First-principles data

| Formula | Symmetry | System | Theory | Result |
|---|---|---|---|---|
| FGeO₃PbTl | P6̄m2 | at 5 GPa | DFT (PBEsol) | average volume per atom 17.9 Å3/atom |
| Ba₂CuO₇Si₂ | P4̄2₁m | at 6 GPa | r2SCAN meta-GGA | largest atomic spin magnetic moment 0.700 μ_B |